First-principles data

According to MACE-MPA-0 (machine-learned potential), tetragonal PtCr2WP (P4/mmm, #123) has a G_VRH of 80.48 GPa, a Young's modulus (Voigt–Reuss–Hill average) of 205.9 GPa, a frequency of the highest optical mode at Γ in the computed cell of 639.4 cm⁻¹ and a Poisson's ratio from the Hill-averaged bulk and shear moduli of 0.279. At the MS0 level, monoclinic AlCdAgTe3 (Cm, #8) ((001) plane strained biaxially by +1.6%, remaining dimensions unchanged) shows an electron effective mass of 0.10 m_0. At the HISS level, monoclinic C6H8N2O2S (P21/c, #14) (remark: doubtful) shows a harmonic mean of the directional hole effective masses of 4.378 m_0. According to HSE, orthorhombic Co5IrSc6 (Cmmm, #65) (uniaxially strained by +4.5% along [001]) (remark: doubtful) has a largest local magnetic moment (spin contribution) of 1.398 μB.